Computed values

Sc4PtAu3 (Pmmm, #47) | r2SCAN+SOC | DOS near EF (about ±0.4 eV) 0.658 states/eV per atom
Fe2Co3Al (P2/m, #10) | OFR2 | DOS near EF (about ±0.4 eV) 0.420 states/eV per atom | electron spin polarization in an energy window around EF -9.06 % | maximum local spin moment 2.838 Bohr magnetons
Zr6FeSi2 (P31m), Zn substituting for Si, 1 in 6 | r²SCAN | DOS near EF (about ±0.4 eV) 1.037 states/eV per atom
Ga6N3P2As (Pm) | HSE12s | DOS near EF (about ±0.4 eV) 0.011 states/eV per atom